Simulation summary

Calculations on Li<sub>Mg</sub> (next to 2 Ir, 5 La, 4 Mg and 1 Rh) in RhIrLa<sub>2</sub>Mg<sub>4</sub> (Amm2, orthorhombic) (1 in 12) with vdW-DF-C09 (remark: doubtful: it includes the strain energy of another functional's geometry) yield a substitution energy E<sub>sub</sub> of 0.46 eV.
Calculations on Re<sub>Al</sub> (site 3 of 3) in Al<sub>5</sub>W (P6<sub>3</sub>22, hexagonal) (1 in 30) with HSE06 hybrid DFT (remark: doubtful: it includes the strain energy of another functional's geometry) yield a substitution energy E<sub>sub</sub> of 0.60 eV.
Calculations on Ge<sub>Si</sub> (next to 2 C) in Si<sub>4</sub>C (I4<sub>1</sub>/amd, tetragonal) (1 in 40) with r²SCAN+SOC (remark: doubtful: it includes the strain energy of another functional's geometry) yield a substitution energy E<sub>sub</sub> of 0.42 eV.
Calculations on Ga<sub>Zn</sub> (next to 6 Pd and 8 Zn) in Zn<sub>3</sub>Pd<sub>2</sub> (R-3m, rhombohedral) (1 in 21) with MS1 (remark: doubtful: it includes the strain energy of another functional's geometry) yield a substitution energy E<sub>sub</sub> of -0.48 eV.
With SevenNet-l3i5 (machine-learned potential), we obtain for Zn substituting for Co in Co2NiAgAl4 (C2/m) (1 in 8) (remark: doubtful: it relaxed to a cell whose proportions differ from the given one's by over 8%) a substitution energy E<sub>sub</sub> of 1.44 eV.
With rMS-RPBEl, we obtain for Br<sub>Te</sub> in BiYLaTe (R3m, rhombohedral) (1 in 7) (remark: doubtful: it includes the strain energy of another functional's geometry) a substitution energy E<sub>sub</sub> of 0.99 eV.
Calculations on Al<sub>Ga</sub> in SnGaTi<sub>4</sub> (P-6m2, hexagonal) (1 in 6) with DFT (PBEsol) yield a substitution energy E<sub>sub</sub> of 0.32 eV.
With WC, we obtain for Cr substituting for Ag (site 2 of 2) in Ag3PSe4 (Pmn21) (1 in 12) (remark: doubtful: it includes the strain energy of another functional's geometry) a substitution energy E<sub>sub</sub> of 0.49 eV.
Calculations on Bi substituting for As (8-fold site) in WAs2 (C2/m) (1 in 24) with HSE06 hybrid DFT (remark: doubtful: it includes the strain energy of another functional's geometry) yield a substitution energy E<sub>sub</sub> of 1.80 eV.
Calculations on Pb<sub>Al</sub> in cubic Laves phase lanthanum dialuminide (Fd-3m, cubic) (1 in 32) with PET-OMat-S (machine-learned potential) yield a substitution energy E<sub>sub</sub> of 0.59 eV.
Calculations on Cd substituting for Ag in B11 TiAg (P4/nmm) (1 in 16) with DFT (PBEsol) yield a substitution energy E<sub>sub</sub> of -0.11 eV.
Calculations on S<sub>Cl</sub> in RhLiCs<sub>2</sub>Cl<sub>6</sub> (P-3m1, trigonal) (1 in 18) with r²SCAN+D3(BJ) yield a substitution energy E<sub>sub</sub> of 2.25 eV.
With MACE-MPA-0 (machine-learned potential), we obtain for Ag<sub>Ga</sub> in wolframite-type gallium tantalate (P2/c, monoclinic) (1 in 4) a substitution energy E<sub>sub</sub> of 5.68 eV.
With SevenNet-l3i5 (machine-learned potential), we obtain for Re<sub>W</sub> in Ti<sub>3</sub>WC<sub>4</sub> (I4/mmm, tetragonal) (1 in 4) a substitution energy E<sub>sub</sub> of 0.82 eV.
With DFT (PBEsol), we obtain for Zr substituting for Mn in MnAl (Pm-3m) (1 in 16) a substitution energy E<sub>sub</sub> of 0.86 eV.
With r²SCAN+D3(BJ), we obtain for As<sub>N</sub> (next to 4 In and 2 Sc) in In<sub>3</sub>Sc<sub>2</sub>YN<sub>6</sub> (Pmmm, orthorhombic) (1 in 24) (remark: doubtful: it includes the strain energy of another functional's geometry) a substitution energy E<sub>sub</sub> of 2.96 eV.
Calculations on As<sub>S</sub> (site 1 of 3) in Sn<sub>3</sub>WS<sub>5</sub>Se<sub>3</sub> (Cm, monoclinic) (1 in 10) with HSE06 hybrid DFT yield a substitution energy E<sub>sub</sub> of 1.12 eV.
Calculations on Ba substituting for Cs in Cs2AsBr5 (I4mm) (1 in 8) with HSE06 hybrid DFT (remark: doubtful: a missing or small moment may come from starting with too little spin, or none) yield a substitution energy E<sub>sub</sub> of -0.31 eV.
Calculations on F<sub>S</sub> (next to 4 Zn) in ordered Cd<sub>0.2</sub>Zn<sub>0.8</sub>S<sub>0.4</sub>Se<sub>0.6</sub> (Imm2, orthorhombic) (1 in 6) with DFT (PBEsol) yield a substitution energy E<sub>sub</sub> of 0.15 eV.
Calculations on As<sub>S</sub> (site 2 of 2) in ordered AgInS<sub>1.5</sub>Te<sub>0.5</sub> (C2, monoclinic) (1 in 12) with PET-OMat-S (machine-learned potential) yield a substitution energy E<sub>sub</sub> of 1.25 eV.
Calculations on La<sub>Ti</sub> (15-fold site) in Sn<sub>3</sub>Ti<sub>5</sub> (P6<sub>3</sub>/mcm, hexagonal) (1 in 20) with HSE06 hybrid DFT yield a substitution energy E<sub>sub</sub> of 0.59 eV.
With DFT (PBEsol), we obtain for La<sub>Ca</sub> in RuCaO<sub>4</sub> (I4<sub>1</sub>/amd, tetragonal) (1 in 6) a substitution energy E<sub>sub</sub> of -1.56 eV.
Calculations on In substituting for Sn in TiSn2PtS8 (P-3m1) (1 in 6) with r²SCAN+D3(BJ) yield a substitution energy E<sub>sub</sub> of 0.54 eV.
Calculations on Ti<sub>Sb</sub> in copper(I) hexafluoroantimonate (Fm-3m, cubic) (1 in 4) with r2SCAN meta-GGA yield a substitution energy E<sub>sub</sub> of -6.29 eV.
With DFT-LDA, we obtain for Cl substituting for Te in ScSbTe (I4/mmm) (1 in 10) (remark: doubtful: it includes the strain energy of another functional's geometry) a substitution energy E<sub>sub</sub> of -1.12 eV.
With HSE06 hybrid DFT, we obtain for Mg substituting for Zn (site 1 of 3) in Cd5Zn3Se6Te2 (R3m) (1 in 9) a substitution energy E<sub>sub</sub> of -1.19 eV.
Calculations on Al<sub>In</sub> in beta-indium monoselenide (P6<sub>3</sub>/mmc, hexagonal) (1 in 16) with r²SCAN+D3(BJ) yield a substitution energy E<sub>sub</sub> of -0.30 eV.
Calculations on Al<sub>Sn</sub> in SnPd<sub>7</sub> (Fm-3m, cubic) (1 in 4) with r2SCAN meta-GGA yield a substitution energy E<sub>sub</sub> of -0.48 eV.
With MACE-MPA-0 (machine-learned potential), we obtain for S<sub>O</sub> (site 2 of 3) in NaGeSbO<sub>5</sub> (C2/c, monoclinic) (1 in 20) a substitution energy E<sub>sub</sub> of 3.13 eV.
Calculations on Sb<sub>Te</sub> (site 4 of 5) in ordered Cd<sub>0.2</sub>Hg<sub>0.6</sub>Zn<sub>0.2</sub>Te (R3m, rhombohedral) (1 in 20) with SG4 (remark: doubtful: it includes the strain energy of another functional's geometry) yield a substitution energy E<sub>sub</sub> of 1.31 eV.
Calculations on Ti<sub>Al</sub> in B2 AlIr (1 in 16) with r²SCAN-L yield a substitution energy E<sub>sub</sub> of 0.24 eV.
With DFT-LDA, we obtain for Cr<sub>Ge</sub> in A15 V<sub>3</sub>Ge (Pm-3n, cubic) (1 in 8) (remark: doubtful: it includes the strain energy of another functional's geometry) a substitution energy E<sub>sub</sub> of 1.07 eV.